Calculated properties

HSE06+D3(BJ) predicts that a freestanding sheet of Sb₃AsS₆ [P2₁/m, monoclinic] (2-layer slab) has an electron affinity of 4.58 eV.